First-principles data

Crystal; Case; Theory; Remark; Core-level F 1s binding-energy shift (relative to F bonded to W in gaseous WF6) [eV]
clean (-111)-oriented monoclinic HfO2 surface; "F atom (bonded to 2 Hf of the surface; F-surface Hf 2.04 to 2.53 Å) of the adsorbed product of the step WF5* → WF4* + F* (earlier: WF6 dissociates at its bond to F), θ = 0.76 nm⁻²"; HSE06 ΔSCF on r2SCAN+rVV10 geometries; "not checked against measurements; the product may have lower forms"; -4.27